Simulation summary

compound  space group  system  theory  bulk modulus [GPa]
trigonal Al$_2$B$_2$N$_2$AsP  P3m1  1:1 superlattice  GGA-PBE  154
Ni2 Pt1 Ru1 Si4  Pm  1 + 1 superlattice  PET-OMat-S (machine-learned potential)  175
triclinic Li$_4$TeSeO$_6$  P1  1:1 superlattice  SevenNet-0 (machine-learned potential)  39
tetragonal Cd$_2$ZnMgTe$_4$  P$\bar{4}$m2  1:1 superlattice  GGA-PBEsol  42